Simulation summary

Calculations on a C atom (bonded to 3 H and C; one of 2 alike) of intact adsorbed acetylacetone (enol) on hydroxylated hexagonal La2O3(0001) (10.0 OH/nm²) (coverage 0.83 per nm²) with r2SCAN ΔSCF on r2SCAN+rVV10 geometries (remark: not checked against measurements; one of several forms of this termination; the surface is metastable, as it has a lower form; at best metastable, as a reacted form is lower; a bond of the surface opens) yield an initial-state part of the C 1s shift (relative to C bonded to 3 H and C in gaseous Hacac, a mean over 2 such atoms) of -1.17 eV.